Computed values

Compound; Case; Theory; Theoretical gap between the highest occupied and lowest unoccupied levels of the unreacted thin slab (surface states included) [eV]; Energy of the slab's highest occupied state with respect to vacuum prior to reaction [eV]; Slab LUMO energy relative to vacuum before the reaction step [eV]; Theoretical thin-slab E_g at the TS including surface states [eV]; Theoretical final-state band gap E_g of the thin slab (with surface states, without any gas-phase product) [eV]; Energy of the slab's highest occupied state with respect to vacuum after reaction and desorption of any gaseous byproduct [eV]
α-cristobalite SiO₂(101) with a single-silanol surface concentration of 4.9 × 10¹⁴ cm⁻²; reaction O-H* + Si(OEt)4 + H2O → O-Si(OEt)3* + EtOH + H2O (first ligand exchange), in-plane supercell area of 1.63 nm²; HSE06-D3(BJ)//r²SCAN+rVV10; 7.75; -9.20; -1.44; 6.10; 7.15; -7.93